[LAK on r2SCAN geometries] 4H polytype of SiC (P6₃mc) in which tellurium occupies 1.56% of the carbon sites (7.6×10²⁰ dopants per cm³), periodic array of neutral dopants, site beside 4 Si (hexagonal), at the undoped r2SCAN lattice, site symmetry m, no spin-orbit coupling (remark: not checked against measurements; another form is close in energy, and other methods may prefer it; the valence band edge is ill-defined): calculated band center of the second-lowest in-gap dopant band relative to E_VBM = 2.20 eV, calculated bottom of the second-lowest impurity band in the gap above the valence band edge = 1.88 eV, calculated maximum energy of the second-lowest defect band in the gap above the VBM = 2.34 eV, electron occupancy of the next-to-lowest impurity band in the gap = 100 %, on-site Te contribution to the second-lowest impurity band in the forbidden gap = 6 %, projection onto Te's neighbours of the second-lowest in-gap impurity band = 24 %